Simulation summary

| compound | case | theory | remark | result |
|---|---|---|---|---|
| CH2C(O)CHCHC(CC)CC_ads on ruthenium (10-11) | - | r2SCAN+rVV10//rev-vdW-DF2 | the same calculation in rev-vdW-DF2 missed its lab check | formation energy (against CH4(g), H2O(g) and H2(g)) 9.91 eV |
| MoO(CH3)_ads on molybdenum (110) | - | optB88-vdW//rev-vdW-DF2 | the same calculation in rev-vdW-DF2 missed its lab check | formation energy (against Mo(s), CH4(g), H2O(g) and H2(g)) -0.66 eV |
| F_i in amorphous InGaZnO4 | site where it relaxes to a fluoride ion in the -1 charge state, F coordinated to two Zn (2.02, 2.06 Å) and one In (2.31 Å), Fermi level at the CBM, referenced to ½F2 | DFT-r2SCAN | a learned potential made the glass; not checked against measurements; one site in one model | formation energy (charge -1) -2.99 eV |